## amorphous phase of InGaZnO4 (3 K/ps quench), O atom (bonded to 1 In, 1 Ga and 1 Zn; to 1 In, 1 Ga and 2 Zn without the defect; 2.69 Å from the defect) at an O vacancy (charge +2; the missing O was bonded to 1 In, 1 Ga and 1 Zn; nearest metals Zn at 2.3 Å, Zn at 2.8 Å, Ga at 3.0 Å, Ga at 3.0 Å and In at 3.2 Å)
LAK on r²SCAN geometries results
remark: such values missed their lab check; a learned potential made the glass
nuclear quadrupole coupling constant C_Q of ¹⁷O: 4.42 MHz

## the second transition state in the aqueous cleavage of the Si-Ge bond of Si(GeH3)2(OH)-GeH3 (a cluster model of SiGe) by OH⁻, 3 further explicit waters, etchant at 1 mol/L, associative path; at this point: Si-Ge breaks
B3LYP-D4/C-PCM results
Si-Ge bond distance (bond to the leaving group): 3.195 Å
imaginary-mode frequency νi (magnitude): 42 cm^-1

## CO_ads on molybdenum (110)
detailed balance with unit sticking on optB88-vdW//rev-vdW-DF2 results
remark: the same calculation in rev-vdW-DF2 missed its lab check on binding energies
log₁₀ of the desorption rate coefficient in s⁻¹ at 200 °C: -4.0
log₁₀ of the desorption rate coefficient in s⁻¹ at 300 °C: -0.5
log₁₀ of the desorption rate coefficient in s⁻¹ at 400 °C: 1.8

## the Σ59 (553)[1-10] symmetric tilt grain boundary in diamond-cubic C
HSE results
remark: from thin grains and few k-points, so it can be tenths of an eV off
calculated forbidden gap: 5.41 eV
topmost occupied level with respect to the bulk VBM: -0.25 eV
energy of the lowest empty state relative to the bulk conduction-band edge: -0.20 eV

## unimolecular gas-phase decomposition of BCl3(AsH3) to BCl3 + AsH3
r²SCAN-D4//ωB97X-D3(BJ) results
remark: not checked against measurements
bond dissociation energy at 0 K: -0.06 eV

## the gas-phase dissociative electron attachment e⁻ + SiH2(NSi2H6) → SiH(NSi2H6)⁻ + H
ωB97M-V//ωB97X-D3(BJ) results
remark: not checked against measurements
0 K thermochemical threshold energy: 1.48 eV

## indium gallium oxide (amorphous, 1 In per 5 Ga), O atom (neighbours Ga at 1.85 Å (which has 4 O), Ga at 1.87 Å (3 O), In at 2.14 Å (6 O); 2.6 Å from the defect) at an O vacancy (charge +1; the missing O was bonded to 3 Ga; nearest metals Ga at 1.5 Å, Ga at 2.4 Å, Ga at 2.7 Å, Ga at 2.8 Å and Ga at 3.1 Å)
LAK on r²SCAN geometries results
remark: a learned potential made the glass; it may ionize in a larger cell; this form is never the stable one in HSE06
s-orbital spin population in the atom's PAW sphere: 0.013 electrons
l = 1 projected spin population in the atom's PAW augmentation sphere: 0.051 electrons

## indium zinc oxide (amorphous, 1 In per 5 Zn), O atom (neighbours Zn at 1.90 Å (which has 3 O), Zn at 1.94 Å (4 O), Zn at 2.00 Å (4 O), In at 2.26 Å (5 O); 2.7 Å from the defect) at an O vacancy holding two H (charge +1; as two H on metals; the missing O was bonded to 4 Zn; nearest metals Zn at 1.8 Å, Zn at 1.9 Å, Zn at 2.3 Å, Zn at 2.4 Å and Zn at 3.1 Å)
LAK on r²SCAN geometries results
remark: a learned potential made the glass; the structure isn't a minimum in HSE06; this form is never the stable one in HSE06
s-orbital spin population in the atom's PAW sphere: 0.002 electrons
l = 1 projected spin population in the atom's PAW augmentation sphere: 0.065 electrons

## reaction cyclo[C(CH3)(SiH3)CHCHCHCH]* → (MeCp)* + SiH3* on Sc/Si-terminated ScSi(010) (axes c < a < b)
optB88-vdW//rev-vdW-DF2 results
remark: the same calculation in rev-vdW-DF2 missed its lab check; the program warned about an electronic state; it probably has a faster way to split
transition-state energy relative to the adsorbed reactant: 0.45 eV
transition-state energy relative to the gas-phase reactant: -1.73 eV

## Hf0.5Zr0.5O2 (polar orthorhombic Pca2₁) doped with Al on 6.25% of the cation sublattice and charge-balanced by vacancies on 1.56% of O sites, biaxially strained (-3%) (001) film, one Hf15Zr15Al2O63 special quasi-random supercell, monodomain state, direction 1 the long axis and direction 3 the polar axis, with P measured from fluorite
DFT-LDA results
remark: not checked against measurements
e33: -0.25 C/m²
e31: 0.11 C/m²
e32: -1.52 C/m²
e15: 0.17 C/m²
e24: 1.13 C/m²

## one platinum atom on an unsupported, defect-free monolayer of 1H-MoS2
rev-vdW-DF2 on r²SCAN+rVV10 geometries results
remark: the same calculation in r2SCAN+rVV10 missed its lab check
binding strength at the deepest site, measured from the isolated atom (positive if bound): 3.08 eV
transition-state energy relative to the isolated atom, for passage through the sheet: 1.60 eV

## reaction RhF6(g) + 5/2 SiH2Cl2(g) → RhSi(s) + 3/2 SiF4(g) + 5 HCl(g)
rev-vdW-DF2 results
remark: this method missed its lab check, putting depositions too far uphill
ZPE-uncorrected reaction energy (electronic energies only): -12.84 eV
free energy change of the reaction at 200 °C, 1 bar of each gas: -14.57 eV
free energy change of the reaction at 300 °C, 1 bar of each gas: -14.92 eV
free energy change of the reaction at 400 °C, 1 bar of each gas: -15.26 eV